We ran r2SCAN meta-GGA on a Ge dangling bond (backed by three O) with added H near the interface of nitrided GeO2 on Ge(001) (depth in a-GeO₂ = 5.1 Å, relative to interface 1) (remark: one site in one model; a lower structure may be missing; not checked against measurements) and found that its binding energy (positive if bound) relative to interstitial H 5.1 Å into the amorphous GeO2 (Fermi level at the CBM of Ge) is 1.21 eV.